CaCu4P2 (211) (space group P42/mnm, No. 136) (Cu-terminated, with CuP beneath) was studied in r2SCAN meta-GGA, where its out-of-plane displacement of outer copper atoms (positive away from the slab centre) equals -0.29 Å.

Nb2PdSe6 (20-1) (space group C2/m, No. 12) (Se-terminated, with 2 Se beneath) was studied in r²SCAN+rVV10, where its out-of-plane displacement of outer selenium atoms (positive away from the slab centre) equals 0.01 Å.

Cu2ZrF8 (011) (space group I222, No. 23) (F-terminated, with CuF beneath) was studied in r2SCAN meta-GGA, where its out-of-plane displacement of outer fluorine atoms (positive away from the slab centre) equals -0.35 Å.

Within r2SCAN meta-GGA, the (20-1) surface of La4PdO7 (space group C2/m) (ending in O over La) is found to have an out-of-plane displacement of outer oxygen atoms (positive away from the slab centre) of -0.11 Å.

BaSrGa2Si2 (0001) (space group P-3m1, No. 164) (terminated by half a layer of Ba, with Ga beneath) was studied in r2SCAN meta-GGA, where its out-of-plane displacement of outer barium atoms (positive away from the slab centre) equals -0.16 Å.

Bi2MoO6 (110) (space group Pca21, No. 29) (O-terminated, with BiO2 beneath) was studied in r2SCAN meta-GGA, where its out-of-plane displacement of outer oxygen atoms (positive away from the slab centre) equals -0.09 Å.

MgB4 (101) (space group Pnma, No. 62) (terminated by 2 B, with B beneath) was studied in r2SCAN meta-GGA, where its out-of-plane displacement of outer boron atoms (positive away from the slab centre) equals -0.06 Å.

Within r²SCAN+rVV10, UH8C14O6 (11-1) (space group C2/m, No. 12) (terminated by H (out of H2C2), with O, H, C, HC2 (out of H2C2) and C beneath) is found to have an out-of-plane displacement of outer hydrogen atoms (positive away from the slab centre) of -0.31 Å.

Within r2SCAN meta-GGA, 6H-perovskite Ba3ZnRu2O9 (0001) (terminated by half a layer of Zn, with 3 O beneath) is found to have an out-of-plane displacement of outer zinc atoms (positive away from the slab centre) of -0.59 Å.

double perovskite LiSm2OsO6 (010) (O-terminated, with O beneath) was studied in r2SCAN meta-GGA, where its out-of-plane displacement of outer oxygen atoms (positive away from the slab centre) equals -0.15 Å.

BiScWO6 (0001) (space group P-31c, No. 163) (terminated by half a layer of Bi, with 3 O beneath) was studied in r2SCAN meta-GGA, where its out-of-plane displacement of outer bismuth atoms (positive away from the slab centre) equals -0.36 Å.

Within r2SCAN meta-GGA, the (10-1) surface of CuAuSe4 (space group P21/m) (ending in Se over 2 Se) is found to have an out-of-plane displacement of outer selenium atoms (positive away from the slab centre) of 0.03 Å.